compound & symmetry & theory & result & observed \\
\hline
Er6I10Ir & P-1 & r²SCAN+rVV10 & opposite-spin valence band edge below the VBM 0.09 eV; conduction band edge splitting ΔE$_c$ between spin channels 0.76 eV & - \\
orthorhombic TiO$_2$ & No. 62 & HSE06 hybrid DFT & calculated band gap 4.77 eV & TiO2 (anatase, I41/amd): band gap = 3.2 eV (bulk value) \\
KNa2AlP2 & Ibam & r²SCAN+rVV10 & avg. Bader vol. (K) 22.9 Å³; avg. Bader vol. (Na) 11.4 Å³; avg. Bader vol. (Al) 6.7 Å³; avg. Bader vol. (P) 48.1 Å³ & - \\
orthorhombic LaRuGe$_2$ & No. 62 & r2SCAN meta-GGA & unscreened plasma energy of the conduction electrons 2.31 eV; lowest bare plasma energy over all polarisations 1.52 eV; lowest plasmon energy 15.15 eV; solar absorptance at zero transmittance 47 %; visible transmittance T$_{vis}$ at a film thickness of 10 nm 28 %; energy width ΔE of the hyperbolic window 0.00 eV & - \\
orthorhombic SrRhSn$_2$ & No. 63 & r2SCAN meta-GGA & bulk modulus B 70 GPa & - \\
monoclinic TlAg$_2$RhF$_8$ & No. 10 & r²SCAN + SOC & energy separation of the spin-split valence bands 0.00 meV; coefficient α of the SOC-induced valence-band spin splitting 0.00 eV Å; spin-orbit-induced spin splitting in the conduction band 0.00 meV; conduction-band spin-splitting coefficient α 0.00 eV Å & - \\
monoclinic K$_2$Ca$_3$Si$_3$O$_{10}$ & No. 15 & r2SCAN meta-GGA & E$_{hull}$ 0.0 meV/atom; cohesive energy 5.86 eV/atom; mass density 3.10 g/cc & - \\
monoclinic W$_2$Ni$_8$Pt & No. 12 & r2SCAN meta-GGA & ρλ product along the least favorable axis 28.7 ×10⁻¹⁶ Ω m² & - \\
orthorhombic Ba$_2$VO$_4$Cl & No. 57 & r2SCAN meta-GGA & E$_{hull}$ 0.0 meV/atom; cohesive energy 5.80 eV/atom; mass density 4.31 g/cc & - \\
monoclinic Cs$_2$Li$_2$PuS$_4$ & No. 12 & r²SCAN+rVV10 shifted to the HSE06 gap & calculated energy difference ΔE (absorption onset minus band gap) 0.35 eV; direct absorption onset at α = 10 μm⁻¹ 2.39 eV; α at 589 nm (direct transitions only) 0.34 per μm; limiting efficiency of a 0.5-micrometre-thick solar cell based on the direct absorption spectrum 16.3 % & - \\
triclinic Sr$_5$Se$_7$ & No. 2 & r²SCAN+rVV10 & C$_{45}$ -4.1 GPa; C$_{46}$ -3.1 GPa; C$_{56}$ 1.9 GPa & - \\
monoclinic Ag$_3$IrF$_7$ & No. 8 & r2SCAN meta-GGA & opposite-spin valence band edge below the VBM 0.16 eV; conduction band edge splitting ΔE$_c$ between spin channels 0.92 eV & - \\
trigonal Y$_2$H$_2$S & No. 164 & r2SCAN meta-GGA & Re(ε) at 633 nm 0.77; imaginary part of the relative permittivity at 633 nm 8.6 & - \\
NbVIr2Sn2 & Pm & r2SCAN meta-GGA & effective mass of electrons along the ab-plane normal 0.38 m₀; conduction-band effective mass along b 0.52 m₀; electron effective mass along a 0.54 m₀ & - \\
orthorhombic Cs$_2$RbScBr$_6$ & No. 59 & r²SCAN + SOC & energy separation of the spin-split valence bands 0.00 meV; coefficient α of the SOC-induced valence-band spin splitting 0.00 eV Å; spin-orbit-induced spin splitting in the conduction band 0.00 meV; conduction-band spin-splitting coefficient α 0.00 eV Å & - \\
C16H6F4N4 & P21/c & r²SCAN+rVV10 & electron band mass 7.60 m₀ & - \\
monoclinic C$_8$H$_{20}$Br$_2$N$_2$ & No. 14 & r²SCAN+rVV10 & bulk/shear modulus ratio 2.04; longitudinal wave velocity 3.96 km s⁻¹; shear wave velocity 2.16 km s⁻¹; average sound velocity 2.41 km s⁻¹; Θ$_D$ 352 K; minimum lattice thermal conductivity κ$_{min}$ 1.1 W m-1 K-1 & - \\
tetragonal ScTi$_3$Rh$_4$ & No. 123 & r2SCAN meta-GGA & bulk modulus B 184 GPa & - \\
monoclinic SrAu$_3$Sn$_2$ & No. 12 & r2SCAN meta-GGA & shortest Au–Sn distance 2.71 angstrom; shortest Sr–Au distance 3.28 angstrom & - \\
tetragonal Ba$_2$PtGaAl$_2$ & No. 99 & r2SCAN meta-GGA & mean atoms-in-molecules (AIM) charge on Ba 1.08 e; mean atoms-in-molecules (AIM) charge on Pt -3.09 e; mean atoms-in-molecules (AIM) charge on Ga -1.74 e; mean atoms-in-molecules (AIM) charge on Al 1.34 e & - \\
Ca3Co4Ga4 & I-43m & r²SCAN + SOC & Co orbital moment for magnetization along the b axis 0.063 μ_B; Co orbital moment for magnetization along the a axis 0.069 μ_B & - \\
orthorhombic ordered Ba$_{0.5}$Ca$_{0.5}$Ga$_2$ & No. 71 & r2SCAN meta-GGA & small-sphere absorption in water over the 400–700 nm range 15 μm²/μm³; small-sphere absorption in water over the 700–1350 nm range 5.9 μm²/μm³ & - \\
monoclinic CeSnBr$_6$ & No. 12 & r²SCAN+rVV10 & calculated band gap 0.57 eV & - \\
monoclinic Na$_5$YbNbP$_4$ & No. 9 & r2SCAN meta-GGA & calculated direct band gap 0.29 eV; calculated band gap in the presence of spin-orbit coupling 0.00 eV & - \\